DFT results

1. Ge (Fd-3m) with Ti on 0.781% of the Ge sites (3.4×10²⁰ cm⁻³), periodic array of neutral dopants, at the undoped r2SCAN lattice, no spin-orbit coupling, conduction band edge taken at L: LAK on r2SCAN geometries (remark: not checked against measurements) mean energy of the Ti d level in the conduction band (above the valence band edge) 0.990 eV, bottom of the Ti d level in the conduction band (above the valence band edge) 0.68 eV, top of the Ti d level in the conduction band (above the valence band edge) 1.46 eV, filling of the Ti d level in the conduction band 0.0 %, share on Ti of the Ti d level in the conduction band 63 %